Simulation summary

Al2 Mg1 Mn1 O6 in R3, No. 146 by r2SCAN+U => shear modulus μ 139 GPa, modulus of elasticity 345 GPa
ScAlO3 perovskite by DFT (r2SCAN) => shear modulus μ 131.6 GPa, modulus of elasticity 331 GPa [experiment: shear modulus = 140 GPa (perovskite, isotropic aggregate)]
orthorhombic Sb2Se3 in Pnma by r2SCAN+rVV10 => shear modulus μ 14 GPa, modulus of elasticity 36 GPa
NaTl-type LiZn by DFT (r2SCAN) => shear modulus μ 30 GPa, modulus of elasticity 74 GPa
Ir1 Si1 Zr1 in Pnma, No. 62 by DFT (r2SCAN) => shear modulus μ 119.8 GPa, modulus of elasticity 303 GPa
AuCu3-type YTl3 in Pm-3m, No. 221 by DFT (r2SCAN) => shear modulus μ 17 GPa, modulus of elasticity 46 GPa
β-ThCl4 by DFT (r2SCAN) => shear modulus μ 19 GPa, modulus of elasticity 48 GPa
GdScTa2B6 in Pmc21 by DFT (r2SCAN) => shear modulus μ 179 GPa, modulus of elasticity 418 GPa
Ti2Nb3Re2Cu in P4/mmm by DFT (r2SCAN) => shear modulus μ 83.7 GPa, modulus of elasticity 220 GPa
monoclinic SiAs by DFT (r2SCAN) => shear modulus μ 17 GPa, modulus of elasticity 41 GPa
Cu1 F6 Mn2 in P21/c, No. 14 by r2SCAN+U => shear modulus μ 30 GPa, modulus of elasticity 80 GPa
Ba2 Br4 F2 Zn1 in Pm, No. 6 by DFT (r2SCAN) => shear modulus μ 14 GPa, modulus of elasticity 37 GPa
H1 O1 Tb1 in Pnma, No. 62 by DFT-PBE => shear modulus μ 42 GPa, modulus of elasticity 111 GPa
Pt2Si in I4/mmm by DFT (r2SCAN) => shear modulus μ 75 GPa, modulus of elasticity 203 GPa
Cs1 O4 P1 Pd1 in I4/mcm, No. 140 by r2SCAN+rVV10 => shear modulus μ 12 GPa, modulus of elasticity 31 GPa
GdAl2 in Fd-3m by DFT (r2SCAN) => shear modulus μ 68 GPa, modulus of elasticity 161 GPa
Cu1 S3 Ta1 in Cm, No. 8, non-spin-polarized by DFT (r2SCAN) => shear modulus μ 23 GPa, modulus of elasticity 57 GPa
double perovskite Ba2InTaO6 by DFT (r2SCAN) => shear modulus μ 89 GPa, modulus of elasticity 226 GPa
Ag12 In3 Tm5 in R-3m, No. 166 by DFT-PBE => shear modulus μ 16.7 GPa, modulus of elasticity 47 GPa
Au7 In3 Pd2 in P4/mmm, No. 123 by DFT (r2SCAN) => shear modulus μ 25 GPa, modulus of elasticity 72 GPa
CeReC2 in Pnma by DFT (r2SCAN) => shear modulus μ 101 GPa, modulus of elasticity 261 GPa
SrV2O6 in C2/m, no spin by DFT (r2SCAN) => shear modulus μ 31 GPa, modulus of elasticity 71 GPa
VMo2C2 in Cm by DFT (r2SCAN) => shear modulus μ 163 GPa, modulus of elasticity 405 GPa
EuMgGa in Pnma by DFT-PBE => shear modulus μ 23 GPa, modulus of elasticity 56 GPa